Computed values

formula & system & theory & remark & result \\
\hline
cyclo-CH₂CH₂CH₂CHCH_ads at the Hf/N-terminated HfN(100) surface & - & optB88-vdW//rev-vdW-DF2 & the same calculation in rev-vdW-DF2 missed its lab check on binding energies & adsorption Gibbs free energy ΔG_ads(T, p) at T = 200 °C and p = 10 Pa, harmonic approximation -0.04 eV; adsorption Gibbs free energy ΔG_ads(T, p) at T = 300 °C and p = 10 Pa, harmonic approximation 0.23 eV; adsorption Gibbs free energy ΔG_ads(T, p) at T = 400 °C and p = 10 Pa, harmonic approximation 0.51 eV \\
clean Ru(0001) & ordered monolayer of the carboxylic acid C8H8O2 (R-COOH → RCOO* + ½ H2, R = benzyl), 3.97 molecules/nm², 2 per cell & rev-vdW-DF2 & this kind of calculation missed its lab check; such changes were mostly too negative & WF shift vs. uncoated substrate -1.35 eV \\
added fluorine atom in amorphous Hf₄₁Si₁₁N₄₈ & in one cell, at the most stable site, with nearby atoms Hf 2.08, Hf 2.17, N 2.58 Å away & DFT-r2SCAN & a learned potential made the glass & fluorine vibrational wavenumber in the fixed host (lowest of three modes) 145 cm^-1; rigid-host ν_vib(F) for the middle of the three modes 308 cm^-1; F vibrational frequency (frozen host, highest of three modes) 428 cm^-1 \\
gaseous VCl3(NiPr2) & name: trichloro(diisopropylamido)vanadium & ωB97M-V//ωB97X-D3(BJ) & not checked against measurements & vertical electron affinity 2.51 eV; adiabatic electron affinity 3.07 eV \\